Simulation summary

formula, symmetry, system, theory, result
AlAsGaSb, "R3m, no. 160", "+2% biaxial strain parallel to (0001), zero out-of-plane strain", PBE+D3(BJ), energy relative to the unstrained structure 8.693 meV atom⁻¹; mean in-plane stress σ_∥ (positive = tensile) 2.534 GPa
CdHgS2, "P-4m2, no. 115", -, DFT (PBE), single-crystal elastic constant C33 63.36 GPa; single-crystal elastic constant C44 24.68 GPa
MgO2Zn, "R3m, no. 160", "+1.6% biaxial strain parallel to (0001), zero out-of-plane strain", DFT (PBE), mean nearest-neighbour (NN) spacing 2.010 angstrom; smallest first-neighbour distance of oxygen 2.008 angstrom; longest O bond length in the first coordination shell 2.035 angstrom
Mo2NbS8W, "P-6m2, no. 187", -, rVV10, atomic volume 18.9 A^3/atom
Ir3Mn, "Cmcm, no. 63", (001)-plane biaxial strain: -2%, PET-OMat-S (machine-learned potential), atomic volume 13.4 A^3/atom
hexagonal Li3P, P63/mmc, -0.5% biaxial strain in the (11-20) plane, MACE-MPA-0+D3(BJ) (machine-learned potential), frequency of the lowest Γ-point optical mode (negative values denote imaginary frequencies) 132.2 cm-1
S5Te3W4, "Pm, no. 6", under an applied pressure of 3 GPa, PBE+D3(BJ), effective mass of electrons 0.43 mₑ
TaWSi4, Cmmm, "-2.25% uniaxial strain along [001], other dimensions held", DFT-LDA, DOS within ~0.2 eV of E_F 0.238 states/eV per atom